Simulation summary

monoclinic Rh3WO8 (space group P2, no. 3) by PBEsol => V/N 10.4 A^3/atom
monoclinic CoPd5Si2 (space group P21/m, no. 11), double counting: fixed, bands: r2scan, kelvin: 600 by r2SCAN+DMFT at 600 K with a fixed double counting, paramagnetic => PM-state E_gap (DMFT) 0.0 eV, largest long-lived local moment along one axis in paramagnetic DMFT 0.87 μ_B, largest DMFT instantaneous local moment m_inst along the spin quantisation axis 1.54 μ_B
MgTi2Te4 (space group Fd-3m), (100) surface by r2SCAN+rVV10 => surface energy σ 0.56 J m-2
gray As (space group R-3m, no. 166) by r2SCAN+rVV10 => calculated density 5.67 g cm⁻³, E_compound − E_competing phases 0 meV per atom, atomisation energy per atom 3.06 eV per atom, density of states at the Fermi energy 0.09 per eV per atom [expt.: density = 5.73 g/cm³ (gray arsenic (α)), cohesive energy = 302.5 kJ/mol (enthalpy of atomisation)]
hexagonal Sc2Zr3S5 (space group P-6m2, no. 187) by r2SCAN+rVV10 => shear modulus G 84 GPa, Young modulus 208 GPa
cubic Sr2YBiO6 (space group Pn-3, no. 201) by r²SCAN => clamped-ion permittivity ε_∞ computed with the r2SCAN functional 4.11
HfWRu (space group I4/mmm) by r²SCAN => magnetic moment 0.00 μ_B/atom
Rb4SeS3 (space group Cmmm), start: HSE06 by derived from G₀W₀@HSE06 => E_g(G0W0) − E_g(HSE06) 1.64 eV
tetragonal AlRuO4 (space group I41md, no. 109) by r²SCAN => calculated density 5.44 g cm⁻³, E_compound − E_competing phases -11 meV per atom, atomisation energy per atom 5.53 eV per atom
tetragonal BaGeAs2 (space group I-42d, no. 122) by r²SCAN => shear modulus G 20 GPa, Young modulus 53 GPa
BiMnRhSe4 (space group Pnma) by r2SCAN+rVV10 => largest site-resolved magnetic moment 4.30 μ_B, net magnetization 0.00 T, magnetic energy difference ΔE = E_other − E_FM (lowest-energy other order) -29 meV per magnetic atom
Cu2NiCl6 (space group C2/m) by r2SCAN+U => heat of formation -0.82 eV per atom
orthorhombic Na2FeN2 (space group Ibam, no. 72), (0 1 0) surface plane by PBEsol => surface energy σ 0.54 J m-2
orthorhombic Sr2Bi2O7 (space group Imma, no. 74) by G₀W₀@r2SCAN (with r2SCAN's spin-orbit coupling added) => calculated lowest direct G₀W₀ quasiparticle gap including SOC 2.10 eV, calculated energy of the minimum direct gap above E_g in G₀W₀ with SO coupling 0.16 eV
tetragonal Ir2PdGe (space group P4/mmm, no. 123) by r²SCAN => calculated density 16.30 g cm⁻³, atomisation energy per atom 5.56 eV per atom, density of states at the Fermi energy 0.454 per eV per atom
monoclinic Ta3Sb4 (space group C2/m, no. 12) by r2SCAN+rVV10 => V/N 21.2 A^3/atom
orthorhombic RhNb2O7 (space group Pnma, no. 62) by r2SCAN+rVV10 => magnetic moment 0.00 μ_B/atom
cubic Ti3Mn4Sb (space group Im-3m, no. 229), double counting: fixed, bands: pbesol, kelvin: 600 by PBEsol+DMFT at 600 K with a fixed double counting => magnetic-ion share of the DMFT DOS at the gap edge where that share is smaller (0 if gapless or if a wide band sets the gap) 0.00 %
orthorhombic Fe2GeO5 (space group Pmc21, no. 26) by HSE06 => calculated E_g (direct) 3.65 eV, calculated density 3.84 g cm⁻³
tetragonal Sr2ON2 (space group I41/amd, no. 141) by HSE06 => largest site-resolved magnetic moment 0.28 μ_B, net magnetization 0.00 T
trigonal MgCoSb6 (space group P-3m1, no. 164) by r2SCAN+rVV10 => calculated density 6.70 g cm⁻³, E_compound − E_competing phases 224 meV per atom, atomisation energy per atom 2.90 eV per atom, density of states at the Fermi energy 0.27 per eV per atom
monoclinic FeScSb2O6 (space group P21/c, no. 14) by r2SCAN+U+rVV10 => heat of formation -2.14 eV per atom
cubic LiMn2In (space group Fm-3m, no. 225) by r²SCAN => largest site-resolved magnetic moment 4.19 μ_B, net magnetization 0.00 T, magnitude of the spin polarization at the Fermi level 0.00 %, magnetic energy difference ΔE = E_other − E_FM (lowest-energy other order) -119 meV per magnetic atom
tetragonal ordered ZnTe0.5S0.5 (space group P-4m2, no. 115) by r2SCAN+rVV10 => V/N 23.5 A^3/atom